Computed values

Crystal & Symmetry & Method & Remark & Formation energy per atom [eV/atom] \\
\hline
CoNiSi4 & R-3m & DFT (PBE) & doubtful: it includes the strain energy of another functional's geometry & -0.40 \\